Calculated properties

C2H10N2O5 (P21212), at 4 GPa
functional: rVV10
remark: without LO-TO splitting
top zone-centre optical mode: 3200 cm^-1